Crystal  Symmetry  Functional  Remark  Pugh ratio (K/G)  Longitudinal speed of sound [km/s]  Transverse sound velocity [km/s]  Average speed of sound [km/s]  θ_D [K]  Minimum lattice thermal conductivity [W/(m·K)]
AuNi2Y2  #65  r²SCAN  metallic, and in good metals electrons carry most of the heat  3.18  4.07  1.92  2.16  240  0.62
BiAu3Mg4  #166  r²SCAN  metallic, and in good metals electrons carry most of the heat  3.27  3.12  1.46  1.64  179  0.45
Nb2PS10  #18  r²SCAN+rVV10  -  1.42  3.42  2.06  2.28  233  0.49
AgBa6N2  #12  r²SCAN+rVV10  metallic, and in good metals electrons carry most of the heat  1.81  2.18  1.23  1.37  118  0.22
C6H8CaN2O8S2  #2  r²SCAN+rVV10  -  2.37  4.78  2.48  2.78  377  1.1
Zn2Ir2Ni3  #12  r²SCAN  metallic, and in good metals electrons carry most of the heat  2.56  4.83  2.45  2.74  353  1.0
La2BaO4  #227  r²SCAN  -  3.34  4.85  2.24  2.53  274  0.69
RbCO3  #15  r²SCAN  -  3.08  3.53  1.68  1.89  226  0.62
Ga6Ag  #123  r²SCAN  metallic, and in good metals electrons carry most of the heat  4.31  3.51  1.48  1.67  189  0.52
Al4Au8Sr  #139  r²SCAN  metallic, and in good metals electrons carry most of the heat  5.22  3.32  1.30  1.47  167  0.48
LaAu2S4O16  #12  r²SCAN  -  1.52  3.92  2.32  2.57  311  0.79
La6NiBi2  P-62m  r²SCAN+rVV10  metallic, and in good metals electrons carry most of the heat  2.16  3.09  1.65  1.85  174  0.35